Simulation summary

When an extra Ge atom in porous organosilicate glass (SiCOH) with two methyl groups to three Si (charge 0, mean over cells) is calculated with PBEsol on r²SCAN geometries (remark: not checked against measurements; the glass is a bond-switching model), the barrier to migrate 10 Å from its lowest site is 2.61 eV.
We ran PBEsol on r²SCAN geometries on a single Ca impurity atom in a borosilicate glass of composition four B to 15 Si (charge +2, mean over cells) (remark: not checked against measurements; the glass is a bond-switching model) and found that its barrier to migrate 10 Å from its lowest site is 1.14 eV.